Task: estimate the HSE result for Mo3WO12 (space group Cm) (remark: doubtful: it includes the strain energy of another functional's geometry).
Answer: MoO$_3$–WO$_3$ mixing energy (P21/m endmembers as reference) 1.883 meV per atom